First-principles data

In dangling bond (backed by two P and one O) with Si in place of the In near the interface of Al2O3 on In-terminated InP(001), 0.3 Å deep in InP, measured from interface 2, its cation-terminated (001) bottom face adjoining Al₂O₃ | DFT-r2SCAN (remark: one site in one model; the defect moves or rebonds away from this site; the same calculation in HSE06 missed its lab check) | transition level above valence band of InP (+2/+1) 0.79 eV